{"formula": "baddeleyite-type HfO2", "case": "complex of a carbon dopant on an oxygen site and a titanium dopant on a hafnium site, lowest-energy configuration for each charge state", "xc": "r²SCAN", "remark": "its two charges lie on unlike sites or axes; not checked against measurements", "(4+/2+) level relative to the valence band maximum [eV]": 1.55, "linear pressure coefficient of ε(+4/+2) − E_VBM [meV/GPa]": -21, "pressure coefficient of EC − ε(+4/+2) [meV/GPa]": 27}